| crystal | case | method | remark | result |
|---|---|---|---|---|
| cyclo[C(CHCH)CCHCHCH]* → cyclo[C(CCH)CCHCHCH]* + H* on Ir(211) | - | rev-vdW-DF2 | not checked against measurements | ΔE of reaction with adsorbates at infinite separation -0.34 eV |
| amorphous SiO2 with 4.1 OH per square nanometre, following O-H* + MoOCl4 → O-MoOCl3* + HCl | reaction MoOCl3* + H2 → MoHOCl2* + HCl, 1.45 nm² cell, gas at 10 Pa | transition-state theory on rev-vdW-DF2//r2SCAN+rVV10 | not checked against measurements; one patch of a glass that a learned potential made; the slab has a lower form | log10 of the net rate per site in s⁻¹ at 150 °C, for this reaction in the absence of competing ones -13.0; log10 of the net rate per site in s⁻¹ at 250 °C, for this reaction in the absence of competing ones -10.0; log10 of the net rate per site in s⁻¹ at 350 °C, for this reaction in the absence of competing ones -8.0; log10 of the net rate per site in s⁻¹ at 450 °C, for this reaction in the absence of competing ones -6.5 |
| InGaZnO4 (amorphous, low density, 5.53 g/cm³) | O atom (neighbours Ga at 1.89 Å (which has 4 O), Zn at 1.99 Å (4 O), Ga at 2.10 Å (4 O), In at 2.25 Å (5 O); 2.25 Å from the defect) at an O vacancy (charge +1; the missing O was bonded to 1 In, 1 Ga and 2 Zn; nearest metals Ga at 1.8 Å, Zn at 2.0 Å, In at 2.3 Å, Zn at 2.6 Å and Ga at 3.5 Å) | HSE06 on r2SCAN geometries | not checked against measurements; a learned potential made the glass; this form is never the stable one in HSE06 | A_iso(¹⁷O) -72.2 MHz; ¹⁷O HFC tensor principal value of least magnitude -64.1 MHz; intermediate-magnitude ¹⁷O A-tensor principal component -64.2 MHz; ¹⁷O hyperfine principal value (largest in magnitude) -88.2 MHz |
| β-silicon nitride | Hf_{Si} defect | HSE06 hybrid DFT | - | closest hafnium–nitrogen distance, charge state 0 1.98 angstrom; Hf displacement from the ideal lattice site, charge state 0 0.15 angstrom; closest hafnium–nitrogen distance, charge state -1 2.00 angstrom; Hf displacement from the ideal lattice site, charge state -1 0.30 angstrom; closest hafnium–nitrogen distance, charge state -2 2.00 angstrom; Hf displacement from the ideal lattice site, charge state -2 0.32 angstrom |